DFT results

PBEsol gives HfO8Si2Sn [Pmmm, no. 47] a S-wave velocity of the polycrystalline material of 4.203 km s⁻¹ and a Debye characteristic temperature from elastic data of 642.8 K.

PBEsol predicts that Al5InP6 [Pmm2, no. 25] (at the lattice parameters of InAl5As6) has a S-wave velocity of the polycrystalline material of 4.010 km s⁻¹ and a Debye characteristic temperature from elastic data of 458.4 K.